Task: estimate the r²SCAN on HSE06 geometries result for an interstitial Fe atom (Fe_i) in wurtzite GaN (charge +3, spin 5/2, about C3v symmetry, nucleus: N with 1 Fe at 1.94 Å and 4 Ga at 2.05 to 2.15 Å, 1.94 Å from the atom with the most spin, mean of 3 alike).
Answer: quadrupolar coupling constant CQ for nitrogen-14 0.24 MHz and Voronoi spin population of the atom 0.259 electrons

Task: estimate the r²SCAN+rVV10//rev-vdW-DF2 result for Si2H6 on Cl/Rh(111) at an Cl precoverage of 4.0 atoms/nm² (surface cell area 1.01 nm²) (remark: the same calculation in rev-vdW-DF2 missed its lab check on clean surfaces; it may split as it lands; the slab's lower magnetic state isn't used).
Answer: Ead (negative = bound) -0.80 eV

Task: estimate the r²SCAN-D4//ωB97X-D3(BJ) result for the gas-phase ion-pair formation e⁻ + GaMe(OEt) → GaMe⁺ + OEt⁻ + e⁻ (remark: not checked against measurements).
Answer: reaction threshold energy from thermochemistry at 0 K 8.56 eV

Task: estimate the r²SCAN-D4/SMD//B3LYP-D4 result for the aqueous cleavage of the Si-O bond of Si(OH)2-O in the ring Si(OH)2O(SiH2O)4 (a cluster model of SiO2) by F⁻ (3 additional explicit water molecules, 1 M etchant, associative mechanism) (remark: this method missed its lab check).
Answer: Gibbs free energy of the reactant complex relative to the separated reactants at 25 °C -0.3 kJ/mol, ΔG‡(TS1) vs. separated reactants (Si–F formation, 25 °C) 15.9 kJ/mol, ΔG(INT) vs. separated reactants (adduct, 25 °C) 11.4 kJ/mol, Gibbs energy of the Si–O cleavage transition state (TS2) at 25 °C measured from the reactants at infinite separation 45.9 kJ/mol and product-complex free energy at 25 °C, referenced to the free reactants 13.8 kJ/mol

Task: estimate the rev-vdW-DF2 result for Hf5Al3 (P63/mcm) (remark: not checked against measurements; has imaginary modes).
Answer: ΔfG at T = 200 °C within the harmonic approximation -0.279 eV atom⁻¹, ΔfG at T = 300 °C within the harmonic approximation -0.278 eV atom⁻¹ and ΔfG at T = 400 °C within the harmonic approximation -0.277 eV atom⁻¹

Q: What does DFT-HSE06 give for a vanadium-on-Si substitution in 4H-SiC (at the 2a Wyckoff position, CN = 4 (C), d_avg = 1.88 Å, Δμi = 0 for all exchanged species, referenced to the pure elements) (remark: a hybrid suits this metal reservoir poorly; not checked against measurements)?
A: The defect formation energy with EF halfway between the VBM and CBM is 1.73 eV, the favored charge state for the Fermi level at the gap center is 0.00 e, the E_form at the VBM (q = +1) is 0.66 eV, the E_form at the VBM (q = 0) is 1.73 eV and the E_form at the VBM (q = -1) is 3.67 eV.

Task: estimate the rev-vdW-DF2 result for IrF2 adsorbed on Si-terminated IrSi(011) (axes b < a < c) (remark: this method missed its lab check; some starts fell apart, so it may be short-lived).
Answer: formation energy (reference species: Ir(s), HF(g), H2(g)) 1.06 eV

Q: What does DFT-r2SCAN give for H interstitial in amorphous In-Ga-O (In:Ga = 1:5) (charge 0, H coordinated by 2 Ga (2.13 Å, 2.17 Å), nearest-neighbour O of H at 1.93 Å) (remark: a learned potential made the glass)?
A: The Bader atomic charge of H is -0.07 e.

Task: estimate the RPBE//rev-vdW-DF2 result for HCl adsorbed on Si-terminated Mo5Si3(110) (remark: the same calculation in rev-vdW-DF2 missed its lab check).
Answer: Ead (negative = bound) 0.02 eV

Q: What does DFT-r2SCAN give for an O atom (bonded to 1 In, 1 Ga and 2 Zn; 3.45 Å from the defect) at interstitial H (charge -1; as a hydroxyl; nearest metals Zn at 2.4 Å, Zn at 2.5 Å, In at 2.7 Å, Zn at 2.8 Å and Zn at 3.3 Å) in a-InGaZnO (In:Ga:Zn = 1:1:2) (remark: not checked against measurements; a learned potential made the glass; metals trap two of the electrons, and in HSE06 such forms are almost never as stable as charge +1; includes a lasting rearrangement of the glass; without the cell's charged background, about 0.2 eV higher per unit of positive charge; with the core hole its sign may differ)?
A: The initial-state O 1s core-level binding energy shift relative to the O average in the defect-free film is 0.46 eV and the initial-state O 1s core-level binding energy shift relative to the same atom in the defect-free structure is 0.33 eV.

Task: estimate the scalar-relativistic r²SCAN result for an isolated neutral Ne–Hf atom pair (lowest electronic state found, unrestricted calculation).
Answer: expectation value of S² at a separation of 3.25 Å 2.02

Task: estimate the ωB97M-V//ωB97X-D3(BJ) result for the reaction MgF2(g) + e⁻ → MgF⁺(g) + F⁻(g) + e⁻ (remark: not checked against measurements).
Answer: reaction threshold energy from thermochemistry at 0 K 10.42 eV